Calculated properties

## Al₆InSb₇ (space group R3m, no. 160)
PET-OMat-S+D3(BJ) (machine-learned potential) results
min. optical phonon freq. at Γ (imag. as negative): 24.67 cm-1

## InYLaGe (space group Amm2, no. 38)
HSE results
mean atomic volume: 27.8 Å3/atom

## Cd4SSeTe2 (space group P-42m)
TASK results
calculated energy band gap: 1.76 eV

## ordered Ga₀.₅Al₀.₅Sb (space group P2/m, no. 10)
PET-OMAD-S (machine-learned potential) results
remark: without LO-TO splitting
highest optical phonon frequency at Γ: 369 cm-1

## Zn₂GeSiN₄ (space group I4̄, no. 82)
r²SCAN results
total (electronic + ionic) dielectric constant: 9.6

## W₂ZnCaO₈ (space group I4̄, no. 82)
vdW-DF-cx results
maximum zone-centre phonon frequency ω_max of the modelled cell: 890.1 cm-1

## ordered Sn₀.₆Si₀.₄ (space group R3̄m, no. 166)
PET-OMat-S (machine-learned potential) results
remark: without LO-TO splitting
highest optical phonon frequency at Γ: 431 cm-1

## nickel disilicide (NiSi₂) (space group Cmce, no. 64)
DFT-LDA results
D(E) averaged from about 0.4 eV below to about 0.4 eV above E_F: 0.309 states/eV per atom